First-principles data

According to optB88-vdW//r²SCAN+rVV10, the reaction CCTBA → Co2(CO)5(C6H10)* + CO* (CCTBA = dicobalt hexacarbonyl tert-butylacetylene) at a full inhibitor layer of butanethiol (bound by BuSH → C4H9S* + ½ H2; 5.7 per nm²) on bare Ru(0001) (1.57 nm² cell) (remark: not checked against measurements; a surface atom is drawn up, over an unknown barrier; from a constrained structure, not a true saddle; the inhibitors move aside, over an unknown barrier) has a ΔE‡ relative to the separated reactants of 4.67 eV, an energy barrier with respect to the adsorbed state of 5.59 eV and a ΔETS, inhibited minus uninhibited surface, each at its best site of 10.16 eV.

At the transition-state theory on rev-vdW-DF2//r²SCAN+rVV10 level, the reaction O-H* + Mo(cht)(CO)3 → O-Mo(CO)3(cht·H)* (Mo(cht)(CO)3 = tricarbonyl(cycloheptatriene)molybdenum) on amorphous HfO₂ surface with an OH density of 6.7 nm⁻² (1.19 nm² cell, gas at 10 Pa) (remark: this method missed its lab check on sticking probabilities; a higher saddle may lie on the way; a lower path may exist; one patch of a glass that a learned potential made; the product can fall back, so it assumes a further step that takes 1 s; with estimated vibrations) shows a common logarithm of the net per-site reaction rate in s⁻¹ at 150 °C, competition from other reactions ignored of -11.5, a common logarithm of the net per-site reaction rate in s⁻¹ at 250 °C, competition from other reactions ignored of -12.3, a common logarithm of the net per-site reaction rate in s⁻¹ at 350 °C, competition from other reactions ignored of -13.0 and a common logarithm of the net per-site reaction rate in s⁻¹ at 450 °C, competition from other reactions ignored of -13.4.

According to r²SCAN+rVV10, the reaction C5H7N2* + H2O → IMe + OH* at a full inhibitor layer of 1,3-dimethylimidazol-2-ylidene (bound by IMe → C5H7N2* + ½ H2; 3.4 per nm²) on clean copper (111) surface (1.48 nm² cell) (remark: this method missed its lab check on layers' densities and losses) has an energy barrier with respect to the adsorbed state of 0.80 eV, a ΔE‡ relative to the separated reactants of 0.32 eV, a ΔE, separated reactants → adsorbed products of -0.56 eV, a ΔE_rxn (separated reactants → separated products) of 0.61 eV and a desorption energy of the gaseous by-product of 1.16 eV.

According to transition-state theory on optB88-vdW//r²SCAN+rVV10, the reaction CoCp(CO)2 → Co(C5H5)(CO)* + CO (CoCp(CO)2 = dicarbonyl(cyclopentadienyl)cobalt) at a full inhibitor layer of acetic acid (bound by AcOH + OH* → C2H3O2* + H2O; 3.4 per nm²) on amorphous SiO₂ surface with an OH density of 4.1 nm⁻² (1.45 nm² cell, gas at 10 Pa) (remark: not checked against measurements; from a constrained structure, not a true saddle; one patch of a glass that a learned potential made; the slab has a lower form; with estimated vibrations) has a lg(k/s⁻¹) for the reaction starting from the adsorbed state, 250 °C of -9.0.

According to transition-state theory on rev-vdW-DF2//r²SCAN+rVV10, the reaction Hf(NMe2)4 → C8H23HfN4* + H* (by C-H scission, on the surface's metal atoms; Hf(NMe2)4 = tetrakis(dimethylamido)hafnium) at a full inhibitor layer of aniline (bound by aniline → C6H6N* + ½ H2; 3.5 per nm²), less one molecule per cell, on W(110), with half a layer of O in threefold hollows (2×1) (1.70 nm² cell, gas at 10 Pa) (remark: not checked against measurements; with estimated vibrations) has an Arrhenius activation energy of the reaction from the adsorbed state at 250 °C of 0.46 eV, a lg(k/s⁻¹) for the reaction starting from the adsorbed state, 250 °C of 3.6 and a log10 of the reactive uptake coefficient at 250 °C of -7.9.

According to optB88-vdW//r²SCAN+rVV10, (ethylcyclopentadienyl)(pyrrolyl)ruthenium adsorbed on a full inhibitor layer of butanethiol (bound by BuSH → C4H9S* + ½ H2; 5.6 per nm²) on TiN (100), bare (1.78 nm² cell) (remark: not checked against measurements; its electronic state is in doubt; the reference layer relaxed to a lower form) has a molecular adsorption energy (negative if bound) of -0.60 eV.